DFT results

Formula	System	Method	Remark	Result
atomic I adsorbed on Ru(0001) precovered with 1.3 PhEt per nm²	1.59 nm² cell, PhEt: ethylbenzene	rev-vdW-DF2	this method missed its lab check on clean surfaces	energy of adsorption (negative = exothermic) -3.54 eV
MoF6 adsorbed on bare wurtzite ZnO(10-10)	coverage 0.75 per nm², intact	RPBE-D3//r2SCAN+rVV10	not checked against measurements; at best metastable, as a reacted form is lower in r2SCAN+rVV10; a bond of the surface opens	adsorption energy, defined as E(adsorbate/surface) − E(surface) − E(free adsorbate) -1.79 eV
SiCl3F adsorbed on Si/Ti-terminated C54-TiSi2(131) (axes a < b < c)	-	r2SCAN+rVV10//rev-vdW-DF2	the same calculation in rev-vdW-DF2 missed its lab check	energy of adsorption (negative = exothermic) -0.80 eV; ΔE_f [HF(g)/SiH4(g)/HCl(g)/H2(g) reference] -4.66 eV
cyclo-CH2CH2CH2CH2CH2/CoSi2(110) (Co/Si termination)	-	optB88-vdW//rev-vdW-DF2	the same calculation in rev-vdW-DF2 missed its lab check	energy of adsorption (negative = exothermic) -0.60 eV; formation energy (reference species: CH4(g), H2(g)) 2.88 eV
CO on H-precovered Co(0001) at one monolayer, H in fcc hollows	molecularly adsorbed at 1.19 per nm²	RPBE	not checked against measurements	adsorption energy, defined as E(adsorbate/surface) − E(surface) − E(free adsorbate) -0.33 eV
pyridine adsorbed on GaN(0001), with H on three in four of the top Ga atoms	molecularly adsorbed at 0.95 per nm²	HSE06-D3//r2SCAN+rVV10	not checked against measurements; the slab has an unscreened polarization field; at best metastable, as a reacted form is lower in r2SCAN+rVV10; a bond of the surface opens	adsorption energy, defined as E(adsorbate/surface) − E(surface) − E(free adsorbate) -1.76 eV
SF6 adsorbed on a free monolayer of h-BN	coverage 0.74 per nm², intact	rev-vdW-DF2//r2SCAN+rVV10	not checked against measurements	adsorption energy, defined as E(adsorbate/surface) − E(surface) − E(free adsorbate) -0.19 eV
InMe3 adsorbed on fluorinated anatase TiO2(001), with 4.7 terminal F per nm²	coverage 0.78 per nm², intact	HSE06-D3//r2SCAN+rVV10	not checked against measurements; the real surface's reconstruction is left out; a bond of the surface opens	adsorption energy, defined as E(adsorbate/surface) − E(surface) − E(free adsorbate) -1.04 eV
Hf(NMe2)4 adsorbed on bare rutile GeO2(110)	coverage 0.93 per nm², intact	RPBE-D3//r2SCAN+rVV10	not checked against measurements; depends on the slab's thickness; at best metastable, as a reacted form is lower in r2SCAN+rVV10	adsorption energy, defined as E(adsorbate/surface) − E(surface) − E(free adsorbate) -1.85 eV
atomic I adsorbed on Si-terminated PtSi(011) (axes b < a < c) precovered with 15.8 Si per nm²	1.58 nm² cell	RPBE//rev-vdW-DF2	the same calculation in rev-vdW-DF2 missed its lab check on clean surfaces; the surface itself rearranges; the layer rearranges into a lower form than its reference; the search may have missed a lower arrangement of the layer	energy of adsorption (negative = exothermic) -2.27 eV; adsorption energy difference from the bare surface (positive if weaker) 0.04 eV
C2H4 adsorbed on (110)-oriented, Al/Rh-terminated RhAl after predeposition of 11.9 Al atoms per nm²	cell cross-section 1.01 nm^2	rev-vdW-DF2	this method missed its lab check on clean surfaces	energy of adsorption (negative = exothermic) -1.03 eV; adsorption energy difference from the bare surface (positive if weaker) 0.07 eV
SiH4(ads) on Ir(111) at a preadsorbed hfac coverage of 1.9 nm⁻²	1.61 nm² cell, hfac: hexafluoroacetylacetonate	optB88-vdW//rev-vdW-DF2	the same calculation in rev-vdW-DF2 missed its lab check on clean surfaces; it may split as it lands	energy of adsorption (negative = exothermic) -0.39 eV
Al(C2H5)Cl2 on the Al/Cu-terminated (101) facet of the θ phase of CuAl2	-	rev-vdW-DF2	this method missed its lab check	energy of adsorption (negative = exothermic) -1.50 eV; formation energy (reference phases: Al(s), CH4(g), HCl(g), H2(g)) -2.26 eV
CH3/CoSi(100) adsorption system (Co/Si-terminated, 3.4 CH2CHCH2/nm² preadsorbed)	cell cross-section 1.17 nm^2	optB88-vdW//rev-vdW-DF2	the same calculation in rev-vdW-DF2 missed its lab check on clean surfaces	energy of adsorption (negative = exothermic) -1.82 eV; adsorption energy difference from the bare surface (positive if weaker) 0.42 eV
Ni(acac)2 adsorbed on Al-terminated Ni2Al3(10-11)	acac: acetylacetonate	rev-vdW-DF2	this method missed its lab check	energy of adsorption (negative = exothermic) -5.51 eV; formation energy (reference phases: Ni(s), CH4(g), H2O(g), H2(g)) 5.64 eV
Mo(CH2CHCH2)Cp(CO)2 adsorbed on Mo(321) precovered with 10.8 H per nm²	cell cross-section 1.67 nm^2	rev-vdW-DF2	this method missed its lab check on clean surfaces; an adsorbate's ring lies on the surface, and has nearly left its metal	energy of adsorption (negative = exothermic) -3.06 eV
hexafluoroacetylacetone (enol form) adsorbed on clean MgO(100)	molecularly adsorbed at 0.71 per nm²	ωB97M-V//r2SCAN+rVV10	not checked against measurements; at best metastable, as a reacted form is lower in r2SCAN+rVV10; a bond of the surface opens	adsorption energy, defined as E(adsorbate/surface) − E(surface) − E(free adsorbate) -1.43 eV
H2O2* on bixbyite In2O3(111) fluorinated with 3.4 bridging F per nm²	molecularly adsorbed at 0.56 per nm²	ωB97M-V//r2SCAN+rVV10	not checked against measurements	adsorption energy, defined as E(adsorbate/surface) − E(surface) − E(free adsorbate) -1.27 eV
hexafluoroacetylacetone (enol) adsorbed on α-cristobalite SiO2(101) with 4.9 F per nm²	molecularly adsorbed at 0.61 per nm²	rev-vdW-DF2//r2SCAN+rVV10	not checked against measurements	adsorption energy, defined as E(adsorbate/surface) − E(surface) − E(free adsorbate) -0.41 eV
NiCl2 on Al/Ni-terminated NiAl(110) with 7.5 preadsorbed Cl atoms/nm²	cell cross-section 0.94 nm^2	r2SCAN+rVV10//rev-vdW-DF2	the same calculation in rev-vdW-DF2 missed its lab check on clean surfaces; an adsorbed state may be short-lived	energy of adsorption (negative = exothermic) -1.97 eV; adsorption energy difference from the bare surface (positive if weaker) 0.79 eV
SiH2(NEt2)2 adsorbed on a free monolayer of WS2	molecularly adsorbed at 0.72 per nm²	ωB97M-V//r2SCAN+rVV10	not checked against measurements	adsorption energy, defined as E(adsorbate/surface) − E(surface) − E(free adsorbate) -0.85 eV
Hf(NMe2)4 adsorbed on bare 4H-SiC(11-20)	molecularly adsorbed at 0.93 per nm²	ωB97M-V//r2SCAN+rVV10	the same calculation in r2SCAN+rVV10 missed its lab check; partly dissociated, with a bond stretched by over 18%	adsorption energy, defined as E(adsorbate/surface) − E(surface) − E(free adsorbate) -5.99 eV
Rh(EtCp)(cod) adsorbed on Rh(211) precovered with 11.2 H per nm²	1.78 nm² cell, cod: 1,5-cyclooctadiene	rev-vdW-DF2	this method missed its lab check on clean surfaces; an adsorbate's ring lies on the surface, and has nearly left its metal	energy of adsorption (negative = exothermic) -2.33 eV
SiCl2I2 on Si-terminated HfSi(210) (b < c < a setting)	-	rev-vdW-DF2	this method missed its lab check; a pose with a barely broken bond is lower; some starts fell apart, so it may be short-lived	energy of adsorption (negative = exothermic) -2.32 eV; ΔE_f [HCl(g)/SiH4(g)/HI(g)/H2(g) reference] -5.18 eV